Relaxed structures from a DFT study of these cases:
- an O vacancy with added H near the interface of monoclinic HfO2(001) on amorphous SiO2
- an O vacancy near the interface of monoclinic HfO2(001) on amorphous SiO2

They can include metastable forms and reference structures, such as a clean host or a free molecule. Learned potentials proposed many of the starting structures, and made any amorphous part.

A periodic cell (HHf50O177Si39, charge +1), relaxed in r2SCAN:
267
Lattice="11.4649 0 0 0.1224 11.5557 0 0 0 26.6217" pbc="T T T"
O 0.529 4.092 0.05
O 10.501 1.838 0.105
O 2.887 8.657 0.082
O 7.934 8.835 0.087
O 3.461 11.344 0.082
O 1.183 6.739 0.204
O 6.182 4.19 0.305
O 2.793 2.322 0.503
O 9.615 5.322 0.471
O 0.592 9.317 0.517
O 7.459 0.253 0.617
O 5.463 7.033 0.723
Hf 5.683 11.416 0.695
Hf 3.558 6.794 0.942
Hf 9.998 9.023 0.972
Hf 0.79 2.238 1.223
Hf 7.786 4.49 1.259
Hf 9.13 0.787 1.403
Hf 4.747 3.211 1.391
Hf 2.416 10.109 1.546
Hf 0.133 5.59 1.577
O 3.629 4.916 1.748
Hf 6.825 7.993 1.67
O 1.204 0.323 1.772
O 8.319 2.681 1.816
O 5.865 9.736 1.884
O 10.624 7.352 1.988
O 5.479 1.452 2.354
O 10.139 10.69 2.395
O 0.917 3.779 2.541
O 7.749 6.172 2.462
O 3.295 8.355 2.557
O 10.823 1.748 2.74
O 8.617 8.673 2.715
O 6.303 4.018 2.829
O 1.67 6.273 2.817
O 3.869 10.973 2.771
O 3.551 2.861 3.225
O 10.311 5.108 3.206
O 8.144 0.554 3.282
O 1.26 9.743 3.269
O 5.882 7.577 3.481
Hf 0.22 0.005 3.655
Hf 7.15 2.29 3.692
Hf 2.623 4.624 3.696
Hf 9.494 6.972 3.706
Hf 4.841 9.353 3.746
Hf 3.977 1.06 4.027
Hf 1.776 7.936 4.124
Hf 8.673 10.301 4.098
Hf 10.864 3.355 4.152
Hf 6.321 5.692 4.173
O 1.944 0.789 4.41
O 8.861 3.034 4.507
O 4.326 5.388 4.478
O 6.659 10.023 4.46
O 11.229 7.561 4.553
O 5.868 1.314 5.033
O 10.555 10.553 5.044
O 1.316 3.637 5.101
O 8.225 5.929 5.112
O 3.653 8.25 5.155
O 11.157 1.471 5.342
O 4.377 10.726 5.347
O 6.606 3.779 5.392
O 2.067 6.08 5.411
O 8.954 8.388 5.373
O 3.601 2.048 5.909
O 1.367 8.973 5.918
O 8.285 11.303 5.925
O 10.502 4.388 5.953
O 5.96 6.599 6.05
Hf 1.598 1.736 6.29
Hf 8.486 4.052 6.346
Hf 10.857 8.618 6.342
Hf 6.284 10.961 6.297
Hf 3.93 6.357 6.375
Hf 9.911 0.414 6.709
Hf 5.323 2.748 6.72
Hf 3.112 9.654 6.741
Hf 0.78 5.061 6.784
Hf 7.706 7.347 6.787
O 8.978 2.235 7.136
O 4.373 4.533 7.144
O 6.725 9.127 7.11
O 2.146 11.448 7.051
O 11.314 6.849 7.226
O 10.885 10.275 7.646
O 6.215 1.048 7.659
O 1.662 3.349 7.721
O 8.578 5.652 7.765
O 4.008 7.956 7.768
O 4.785 10.52 7.936
O 0.105 1.285 7.962
O 7.024 3.624 8
O 2.446 5.918 8.035
O 9.355 8.19 8.042
O 8.822 0.074 8.52
O 2.009 9.298 8.506
O 4.288 2.43 8.56
O 11.16 4.7 8.623
O 6.667 7.029 8.684
Hf 7.915 1.868 8.905
Hf 5.67 8.804 8.942
Hf 1.095 11.109 8.886
Hf 3.325 4.207 8.972
Hf 10.232 6.505 9.067
Hf 4.705 0.59 9.293
Hf 0.166 2.887 9.379
Hf 7.112 5.202 9.426
Hf 2.49 7.553 9.446
Hf 9.379 9.833 9.356
O 2.711 0.244 9.693
O 7.397 9.513 9.748
O 9.642 2.429 9.876
O 5.105 4.895 9.861
O 0.522 7.114 9.906
O 11.256 10.117 10.208
O 6.594 0.833 10.254
O 2.036 3.162 10.326
O 8.968 5.361 10.39
O 4.426 7.728 10.399
O 7.336 3.288 10.544
O 5.138 10.223 10.514
O 0.471 0.986 10.57
O 2.83 5.594 10.62
O 9.678 7.895 10.758
O 4.327 1.585 11.112
O 2.101 8.846 11.102
O 8.969 10.952 11.142
O 11.256 3.865 11.261
O 6.726 6.135 11.54
Hf 2.322 1.204 11.56
Hf 9.218 3.624 11.588
Hf 4.719 5.924 11.61
Hf 7.059 10.452 11.607
Hf 0.107 8.255 11.701
Hf 6.14 2.191 11.796
Hf 10.754 11.531 11.838
Hf 3.84 9.466 11.896
Hf 1.572 4.573 12.017
Hf 8.414 7.041 12.405
O 7.541 8.772 12.429
O 3 11.13 12.389
O 5.023 3.853 12.469
O 1.451 6.858 12.528
O 11.002 9.832 12.721
O 9.645 1.647 12.794
O 7.205 0.657 12.878
O 2.564 2.888 12.902
O 3.975 7.74 13.032
O 7.618 3.062 13.07
O 9.352 4.957 13.084
O 5.433 10.505 13.078
O 0.677 0.644 13.2
O 3.292 5.397 13.244
O 10.487 7.09 13.215
Si 8.257 1.683 13.64
Si 4.033 3.136 13.563
O 0.493 4.771 13.647
Si 2.688 6.876 13.567
O 4.79 1.614 13.685
Si 10.609 5.579 13.917
Si 5.014 0.029 14.243
O 1.553 9.777 14.293
O 8.052 6.934 14.43
Si 0.787 11.247 14.493
O 4.063 3.701 15.049
O 2.209 7.333 15.052
O 10.73 11.006 15.073
O 3.9 11.054 15.101
O 8.215 1.601 15.267
O 6.161 0.113 15.376
O 10.426 5.362 15.518
Si 1.555 8.734 15.544
O 8.882 9.134 15.677
O 1.465 0.304 15.794
Si 8.273 7.624 15.837
O 11.476 8.652 16.024
Si 10.305 9.795 16.067
Si 6.919 1.247 16.212
Si 2.877 11.025 16.33
O 5.997 2.568 16.457
Si 4.647 3.444 16.511
O 6.842 7.655 16.67
O 2.486 9.469 16.673
Si 10.385 5.842 17.043
O 9.186 6.928 17.022
O 4.947 4.907 17.161
O 3.442 2.799 17.367
O 0.348 6.488 17.485
O 3.364 0.171 17.647
O 10.205 10.383 17.558
O 7.237 0.654 17.683
O 6.335 9.78 18.006
Si 6.524 8.209 18.115
O 10.124 4.691 18.191
O 2.801 6.139 18.269
Si 3.029 1.591 18.352
Si 4.296 5.634 18.43
O 1.467 1.664 18.714
O 5.361 6.963 18.734
Si 1.282 6.417 18.79
Si 7.034 11.057 18.779
Si 10.049 10.627 19.133
O 10.687 0.431 19.534
O 8.454 10.695 19.469
O 3.967 1.756 19.648
O 1.327 7.796 19.594
O 7.292 7.952 19.551
Si 10.768 4.425 19.678
H 4.475 4.853 19.653
O 0.712 5.24 19.745
Si 0.374 1.493 19.902
O 5.903 11.389 19.87
O 11.069 2.896 20.045
O 10.746 9.421 19.959
O 7.247 5.406 20.221
Si 6.387 6.746 20.152
Si 0.736 8.969 20.512
O 1.817 10.187 20.468
Si 4.796 0.826 20.675
O 9.749 4.944 20.831
O 1.179 1.049 21.255
O 5.365 6.845 21.38
O 5.84 1.764 21.456
Si 8.285 5.034 21.462
O 3.671 0.051 21.571
Si 2.191 11.281 21.625
O 5.22 4.225 21.953
O 7.744 3.631 22.095
O 0.591 8.489 22.052
Si 6.246 3.026 22.353
Si 5.004 5.72 22.535
O 8.19 6.295 22.504
O 1.721 10.627 23.048
O 3.52 5.849 23.077
Si 0.753 9.34 23.423
O 5.998 5.909 23.782
O 6.076 2.486 23.871
Si 7.399 6.677 23.905
O 10.768 9.808 23.934
O 7.11 8.226 24.2
O 10.148 0.701 24.321
O 11.214 2.999 24.416
O 1.737 4.624 24.355
O 8.28 10.444 24.495
O 3.547 1.463 24.581
Si 3.224 5.182 24.55
O 1.341 8.406 24.596
O 10.77 5.538 24.732
Si 9.814 10.772 24.799
Si 4.832 2.451 24.895
O 4.2 3.928 24.886
Si 0.346 4.359 25.061
O 8.207 6.048 25.144
Si 11.097 1.62 25.205
Si 7.27 9.444 25.288
O 1.14 1.09 25.658
O 3.446 6.239 25.687
Si 9.708 6.24 25.726
O 5.935 10.22 25.71
Si 2.773 1.116 25.972
O 10.152 7.748 25.981
Si 1.384 8.223 26.198
O 5.243 1.859 26.362
O 9.983 10.767 26.415

A periodic cell (HHf50O177Si39, charge +1), relaxed in r2SCAN:
267
Lattice="11.4649 0 0 0.1224 11.5557 0 0 0 26.6217" pbc="T T T"
O 10.49 1.805 0.116
O 0.472 4.071 0.074
O 2.871 8.633 0.091
O 7.909 8.822 0.095
O 3.439 11.331 0.081
O 1.153 6.723 0.195
O 6.17 4.17 0.314
O 2.78 2.312 0.501
O 9.584 5.317 0.477
O 0.576 9.303 0.516
O 7.445 0.227 0.639
Hf 5.665 11.399 0.713
O 5.435 7.008 0.756
Hf 3.529 6.775 0.972
Hf 9.979 9.008 0.971
Hf 0.777 2.228 1.23
Hf 7.771 4.477 1.268
Hf 9.116 0.772 1.412
Hf 4.738 3.193 1.398
Hf 2.403 10.097 1.547
Hf 0.113 5.581 1.583
Hf 6.812 7.972 1.677
O 1.19 0.31 1.772
O 8.309 2.668 1.823
O 3.616 4.891 1.759
O 5.853 9.713 1.892
O 10.611 7.342 1.991
O 5.473 1.44 2.37
O 10.128 10.677 2.4
O 0.909 3.77 2.55
O 7.739 6.157 2.476
O 3.287 8.349 2.568
O 10.815 1.739 2.747
O 8.604 8.661 2.719
O 6.292 4.006 2.839
O 1.674 6.268 2.805
O 3.865 10.965 2.764
O 3.541 2.846 3.232
O 10.302 5.1 3.213
O 8.142 0.547 3.298
O 1.25 9.732 3.271
O 5.88 7.569 3.5
Hf 7.145 2.282 3.702
Hf 2.616 4.611 3.698
Hf 9.483 6.964 3.712
Hf 4.836 9.342 3.75
Hf 0.334 11.551 3.658
Hf 3.972 1.047 4.033
Hf 1.771 7.927 4.128
Hf 8.666 10.289 4.101
Hf 10.858 3.346 4.158
Hf 6.315 5.68 4.184
O 1.937 0.778 4.411
O 8.855 3.029 4.516
O 4.319 5.379 4.483
O 6.653 10.022 4.461
O 11.224 7.549 4.555
O 5.865 1.304 5.044
O 10.549 10.542 5.048
O 1.31 3.627 5.106
O 8.222 5.92 5.127
O 3.648 8.238 5.161
O 11.151 1.463 5.342
O 4.37 10.718 5.346
O 6.603 3.771 5.402
O 2.059 6.071 5.412
O 8.947 8.379 5.373
O 3.597 2.04 5.911
O 1.362 8.967 5.917
O 8.281 11.289 5.935
O 10.499 4.381 5.961
O 5.956 6.583 6.063
Hf 1.594 1.73 6.289
Hf 10.852 8.612 6.339
Hf 6.28 10.953 6.3
Hf 8.482 4.047 6.357
Hf 3.926 6.348 6.379
Hf 9.907 0.409 6.711
Hf 5.319 2.738 6.725
Hf 3.108 9.645 6.742
Hf 0.777 5.054 6.787
Hf 7.703 7.336 6.794
O 2.144 11.44 7.047
O 8.978 2.231 7.143
O 4.371 4.525 7.15
O 6.716 9.112 7.104
O 11.317 6.846 7.231
O 10.883 10.268 7.646
O 6.216 1.04 7.666
O 1.658 3.345 7.721
O 8.582 5.643 7.786
O 4.007 7.947 7.773
O 4.784 10.514 7.934
O 0.104 1.283 7.955
O 7.022 3.618 8.014
O 2.447 5.912 8.042
O 9.354 8.185 8.031
O 8.83 0.076 8.525
O 2.006 9.288 8.503
O 4.282 2.421 8.556
O 11.156 4.697 8.631
O 6.67 7.022 8.696
Hf 7.919 1.865 8.914
Hf 5.671 8.798 8.941
Hf 1.096 11.105 8.879
Hf 3.328 4.2 8.978
Hf 10.238 6.506 9.065
Hf 4.713 0.586 9.293
Hf 9.384 9.825 9.349
Hf 0.166 2.882 9.378
Hf 7.11 5.196 9.448
Hf 2.5 7.548 9.448
O 2.716 0.231 9.688
O 7.398 9.522 9.729
O 9.644 2.426 9.89
O 5.105 4.878 9.878
O 0.533 7.106 9.912
O 11.261 10.116 10.207
O 6.598 0.832 10.262
O 2.034 3.159 10.317
O 8.972 5.387 10.437
O 4.432 7.722 10.405
O 0.468 0.98 10.544
O 5.145 10.222 10.511
O 7.346 3.286 10.561
O 2.838 5.59 10.635
O 9.689 7.922 10.723
O 4.329 1.602 11.097
O 2.112 8.861 11.095
O 8.968 10.952 11.135
O 11.264 3.857 11.273
Hf 2.319 1.202 11.537
O 6.721 6.113 11.543
Hf 9.227 3.612 11.614
Hf 4.719 5.92 11.631
Hf 7.067 10.439 11.601
Hf 0.127 8.271 11.688
Hf 6.141 2.187 11.804
Hf 10.748 11.534 11.827
Hf 3.851 9.47 11.893
Hf 1.575 4.58 12.024
Hf 8.454 7.023 12.335
O 7.546 8.74 12.381
O 3.041 11.148 12.393
O 5.016 3.837 12.514
O 1.48 6.889 12.539
O 11.002 9.843 12.721
O 9.634 1.633 12.829
O 7.2 0.65 12.893
O 2.549 2.885 12.875
O 4.001 7.751 13.037
O 0.703 0.685 13.129
O 7.609 3.056 13.088
O 9.379 4.916 13.119
O 10.529 7.056 13.12
O 5.462 10.473 13.079
O 3.302 5.416 13.285
Si 4.008 3.083 13.563
Si 2.706 6.905 13.582
O 4.758 1.566 13.662
Si 8.24 1.678 13.67
O 0.519 4.781 13.66
Si 10.63 5.589 13.916
Si 5.124 11.551 14.231
O 1.574 9.85 14.276
O 8.245 6.959 14.365
Si 0.845 11.337 14.454
O 3.941 3.556 15.075
O 2.231 7.412 15.063
O 3.93 10.926 15.097
O 10.806 11.11 15.072
O 8.166 1.614 15.304
O 6.111 0.151 15.391
O 10.493 5.436 15.531
Si 1.547 8.815 15.531
O 8.927 9.246 15.591
O 1.57 0.47 15.681
Si 8.397 7.708 15.75
O 11.457 8.681 15.948
Si 10.345 9.879 16.024
Si 6.861 1.272 16.25
Si 2.887 11.113 16.298
O 6.905 7.738 16.383
O 5.97 2.629 16.522
Si 4.606 3.516 16.524
O 2.337 9.627 16.714
O 4.854 5.098 16.88
O 4.419 7.851 16.899
O 9.258 7.046 16.993
Si 10.441 5.938 17.051
O 3.484 2.963 17.531
O 0.43 6.543 17.501
Si 5.909 8.23 17.475
O 10.256 10.441 17.525
O 3.447 0.302 17.554
Si 4.245 6.388 17.594
O 7.147 0.576 17.69
O 6.333 9.599 18.124
O 10.152 4.8 18.209
Si 3.086 1.651 18.386
O 2.893 6.113 18.363
O 5.611 6.904 18.633
O 1.517 1.629 18.732
Si 1.348 6.435 18.821
Si 7.021 10.95 18.784
Si 10.079 10.625 19.106
H 5.184 4.651 19.419
O 8.473 10.619 19.423
O 10.692 0.434 19.553
O 1.414 7.813 19.622
O 4.031 1.714 19.681
Si 10.803 4.462 19.683
O 0.76 5.259 19.756
Si 0.394 1.497 19.901
Si 5.873 5.836 19.925
O 10.796 9.41 19.903
O 5.912 11.294 19.896
O 11.1 2.914 19.979
O 7.422 5.586 20.189
Si 0.776 8.987 20.508
O 1.841 10.218 20.479
Si 4.847 0.774 20.708
O 9.812 4.94 20.876
O 5.12 6.523 21.177
O 1.189 1.071 21.268
O 5.935 1.685 21.473
Si 8.336 5.11 21.475
O 3.691 0.053 21.614
Si 2.204 11.303 21.647
O 5.143 4.082 22.001
O 0.595 8.511 22.044
O 7.708 3.704 22.058
Si 6.274 2.975 22.369
Si 4.904 5.608 22.512
O 8.279 6.311 22.568
O 3.455 5.768 23.123
O 1.712 10.642 23.061
Si 0.748 9.347 23.425
O 5.983 5.918 23.657
O 6.113 2.446 23.895
Si 7.378 6.673 23.892
O 10.757 9.795 23.933
O 7.062 8.212 24.217
O 10.126 0.68 24.324
O 11.152 2.986 24.431
O 1.72 4.542 24.429
O 8.262 10.417 24.497
O 3.557 1.443 24.586
Si 3.201 5.122 24.604
O 1.334 8.406 24.596
O 10.736 5.524 24.741
Si 9.794 10.749 24.8
Si 4.852 2.418 24.907
O 4.223 3.897 24.91
Si 0.296 4.336 25.084
Si 11.073 1.599 25.21
O 8.147 6.041 25.166
Si 7.244 9.43 25.297
O 1.129 1.09 25.644
O 3.43 6.195 25.723
Si 9.661 6.228 25.726
O 5.916 10.216 25.72
Si 2.762 1.106 25.968
O 10.115 7.735 25.98
Si 1.369 8.209 26.197
O 5.244 1.83 26.38
O 9.964 10.746 26.416

A periodic cell (HHf50O177Si39, charge +3), relaxed in r2SCAN:
267
Lattice="11.4649 0 0 0.1224 11.5557 0 0 0 26.6217" pbc="T T T"
O 7.842 8.788 -0.001
O 10.457 1.805 0.127
O 0.397 4.108 0.113
O 9.239 5.38 0.125
O 2.877 8.672 0.075
O 3.416 11.372 0.099
O 1.206 6.747 0.22
O 6.113 4.218 0.317
O 2.752 2.36 0.506
O 0.561 9.298 0.533
O 7.423 0.207 0.636
O 5.439 7.024 0.677
Hf 5.636 11.418 0.725
Hf 3.543 6.801 0.925
Hf 9.954 9.014 0.93
Hf 0.741 2.232 1.248
Hf 7.737 4.49 1.243
Hf 9.08 0.783 1.419
Hf 4.707 3.217 1.427
Hf 0.157 5.616 1.612
Hf 2.386 10.109 1.561
Hf 6.788 7.981 1.653
O 1.172 0.321 1.783
O 8.263 2.671 1.815
O 3.577 4.933 1.763
O 10.537 7.298 1.915
O 5.814 9.713 1.869
O 5.433 1.437 2.364
O 10.105 10.678 2.383
O 7.701 6.158 2.465
O 0.898 3.767 2.572
O 3.249 8.328 2.562
O 8.579 8.667 2.677
O 10.782 1.746 2.752
O 6.236 4.004 2.848
O 3.84 10.958 2.784
O 1.608 6.263 2.864
O 10.243 5.082 3.135
O 8.113 0.552 3.3
O 3.524 2.86 3.255
O 1.24 9.745 3.297
O 5.836 7.561 3.465
Hf 0.181 0.002 3.665
Hf 7.117 2.291 3.703
Hf 2.59 4.61 3.731
Hf 9.437 6.957 3.682
Hf 4.807 9.334 3.756
Hf 3.941 1.047 4.048
Hf 8.635 10.288 4.093
Hf 10.826 3.356 4.159
Hf 6.276 5.68 4.178
Hf 1.74 7.939 4.158
O 1.907 0.789 4.422
O 8.826 3.04 4.514
O 4.284 5.388 4.503
O 11.179 7.571 4.529
O 6.619 10.023 4.453
O 5.832 1.309 5.045
O 10.52 10.542 5.048
O 1.281 3.63 5.13
O 8.188 5.929 5.109
O 3.619 8.245 5.179
O 11.118 1.472 5.341
O 8.899 8.385 5.349
O 6.573 3.776 5.409
O 2.03 6.076 5.449
O 4.335 10.71 5.369
O 3.568 2.029 5.942
O 10.469 4.413 5.947
O 8.252 11.288 5.93
O 1.334 8.938 5.979
O 5.923 6.59 6.062
Hf 1.561 1.735 6.299
Hf 10.802 8.624 6.334
Hf 6.249 10.962 6.303
Hf 8.45 4.065 6.353
Hf 3.899 6.358 6.403
Hf 9.87 0.425 6.707
Hf 5.298 2.742 6.735
Hf 0.742 5.06 6.809
Hf 7.662 7.356 6.785
Hf 3.087 9.643 6.781
O 8.949 2.255 7.144
O 6.662 9.119 7.108
O 2.089 11.42 7.052
O 4.329 4.527 7.165
O 11.275 6.854 7.238
O 6.191 1.045 7.671
O 1.635 3.352 7.747
O 10.854 10.28 7.656
O 8.537 5.663 7.779
O 3.974 7.945 7.806
O 0.07 1.304 7.957
O 6.987 3.636 8.021
O 9.31 8.212 8.009
O 4.747 10.527 7.957
O 2.408 5.918 8.097
O 8.805 0.11 8.514
O 4.292 2.439 8.598
O 11.126 4.707 8.661
O 6.633 7.045 8.715
O 2.032 9.313 8.657
Hf 7.891 1.891 8.918
Hf 1.067 11.131 8.882
Hf 3.307 4.191 8.986
Hf 5.622 8.811 8.956
Hf 10.188 6.524 9.054
Hf 4.679 0.588 9.314
Hf 9.332 9.856 9.333
Hf 0.147 2.882 9.395
Hf 7.071 5.214 9.447
Hf 2.418 7.507 9.516
O 2.68 0.306 9.657
O 7.346 9.592 9.7
O 9.62 2.451 9.913
O 5.051 4.923 9.898
O 0.449 7.131 9.959
O 11.243 10.11 10.225
O 6.564 0.866 10.27
O 2.054 3.1 10.337
O 8.944 5.413 10.422
O 0.448 0.978 10.544
O 4.366 7.728 10.484
O 7.322 3.32 10.57
O 5.083 10.195 10.551
O 2.746 5.578 10.708
O 9.591 7.993 10.689
O 8.927 11.019 11.098
O 4.312 1.543 11.178
O 11.29 3.772 11.336
O 2.052 8.476 11.43
Hf 2.308 1.153 11.568
Hf 9.222 3.671 11.626
O 6.694 6.14 11.558
Hf 11.452 8.467 11.641
Hf 7.018 10.508 11.581
Hf 4.687 5.951 11.663
Hf 10.552 0.107 11.828
Hf 6.121 2.232 11.813
Hf 1.661 4.424 12.028
Hf 3.873 9.354 11.997
O 2.881 10.983 12.24
Hf 8.382 7.093 12.324
O 7.47 8.797 12.355
O 4.966 3.858 12.521
O 10.852 9.977 12.726
O 9.613 1.714 12.831
O 7.183 0.708 12.893
O 2.58 2.84 13.011
O 7.608 3.127 13.099
O 9.447 5.06 13.065
O 10.569 7.261 13.094
O 5.408 10.536 13.08
O 0.661 0.777 13.172
O 3.24 5.53 13.259
O 4.276 7.73 13.25
O 0.638 5.224 13.438
Si 8.22 1.735 13.676
Si 4.06 3.096 13.663
O 4.804 1.601 13.757
Si 10.674 5.79 13.847
O 1.442 9.966 14.208
Si 5.03 0.015 14.295
Si 3.343 6.82 14.252
O 8.181 7.031 14.349
Si 0.733 11.422 14.5
O 1.908 7.476 14.635
O 4.143 3.741 15.117
O 3.872 11.004 15.062
O 10.676 11.178 15.077
O 8.197 1.609 15.293
Si 1.39 8.823 15.345
O 6.148 0.1 15.448
O 10.603 5.523 15.448
O 4.027 6.593 15.695
O 8.786 9.269 15.678
O 1.479 0.394 15.791
Si 8.266 7.715 15.78
O 11.325 8.713 15.831
Si 10.232 9.914 16.007
Si 6.936 1.231 16.277
Si 2.829 10.987 16.281
O 6.043 2.559 16.548
O 6.816 7.638 16.524
O 2.355 9.431 16.527
Si 4.691 3.433 16.613
O 9.167 6.978 16.947
Si 10.412 5.962 16.984
O 3.467 2.668 17.324
Si 4.113 6.232 17.258
O 4.961 4.849 17.362
O 0.277 6.707 17.543
O 10.266 10.435 17.525
O 3.355 0.034 17.627
O 7.308 0.624 17.732
Si 6.265 8.174 17.917
O 6.431 9.753 17.924
O 2.726 6.003 18.046
O 10.181 4.738 18.085
O 4.827 7.44 18.11
Si 3.076 1.474 18.323
O 1.52 1.562 18.708
Si 1.331 6.438 18.725
Si 7.114 10.962 18.766
Si 10.122 10.562 19.112
O 6.998 7.725 19.37
Si 10.845 4.396 19.543
O 8.527 10.564 19.466
O 10.724 0.361 19.604
O 4.057 1.617 19.595
O 0.747 5.246 19.67
O 1.552 7.733 19.655
O 10.869 9.313 19.842
Si 0.42 1.442 19.885
O 11.112 2.866 19.919
O 5.976 11.226 19.887
O 7.238 5.099 19.973
Si 6.805 6.583 20.414
Si 0.843 8.925 20.484
O 1.879 10.18 20.465
Si 4.864 0.694 20.64
H 4.484 6.931 20.562
O 9.78 4.866 20.745
O 5.212 6.548 21.09
Si 8.281 4.769 21.195
O 1.232 1.053 21.255
O 5.943 1.628 21.412
O 3.725 0.003 21.586
Si 2.231 11.275 21.628
O 7.745 6.496 21.84
O 5.218 4.04 21.917
O 0.632 8.48 22.032
O 7.754 3.575 22.113
Si 6.269 2.858 22.353
Si 4.884 5.472 22.511
O 3.426 5.719 23.03
O 1.738 10.623 23.044
Si 0.755 9.345 23.402
O 5.989 5.963 23.544
Si 7.307 6.87 23.594
O 6.102 2.361 23.869
O 10.752 9.815 23.866
O 6.926 8.329 24.062
O 10.117 0.696 24.313
O 8.51 6.205 24.344
O 8.258 10.421 24.443
O 11.087 3.031 24.468
O 1.784 4.394 24.487
O 3.523 1.494 24.6
Si 3.207 5.099 24.578
O 1.316 8.419 24.598
O 10.944 5.632 24.721
O 4.335 3.945 24.758
Si 9.794 10.752 24.761
Si 4.849 2.418 24.903
Si 0.323 4.338 25.112
Si 11.037 1.622 25.22
Si 7.195 9.494 25.249
Si 9.691 6.313 25.486
O 3.439 6.214 25.645
O 1.102 1.135 25.654
O 5.88 10.285 25.675
O 10.104 7.795 25.896
Si 2.733 1.145 25.983
Si 1.373 8.235 26.198
O 5.229 1.872 26.385
O 9.945 10.731 26.377
